{"compound": "Al3Lu9O2", "space_group": "P-3m1, No. 164", "method": "hybrid DFT (HSE06)", "calculated energy band gap [eV]": 0.00}
{"compound": "Hg2Mg2S3Te", "space_group": "Pmmm, No. 47", "method": "hybrid DFT (HSE06)", "calculated energy band gap [eV]": 0.00}
{"compound": "In2B2Al3P7", "space_group": "R3m", "method": "hybrid DFT (HSE06)", "calculated energy band gap [eV]": 0.93}
{"compound": "Al4Ru5Ti", "space_group": "P4/mmm, No. 123", "method": "AM05", "calculated energy band gap [eV]": 0.00}
{"compound": "FeMn2Si", "space_group": "F-43m, No. 216", "method": "HSEsol", "remark": "doubtful", "calculated energy band gap [eV]": 0.00}
{"compound": "PdGa2F8", "space_group": "C2/m", "system": "at 1 GPa", "method": "hybrid DFT (HSE06)", "calculated energy band gap [eV]": 2.79}
{"compound": "InZn2Sb2", "space_group": "Fmm2, No. 42", "method": "DFT (r2SCAN)", "calculated energy band gap [eV]": 0.00}
{"compound": "AlZn2Y", "space_group": "P63/mmc, No. 194", "method": "DFT-PBEsol", "calculated energy band gap [eV]": 0.00}